First-principles data

compound & space group & method & computed energy gap [eV] \\
\hline
SrCaTi$_{2}$N$_{4}$ & P4mm, No. 99 & HSE06 & 1.9 \\